DFT results

compound	symmetry	case	theory	result
SnBiSbTe4	R3m	neutral Bi-on-Sn antisite, 28-atom cell, from the pure elements	rev-vdW-DF2	defect formation energy 0.66 eV
Rb2ZrF6	P-3m1	-	PW91	largest normal-mode wavenumber at the simulation cell's Brillouin-zone center 561.0 cm^-1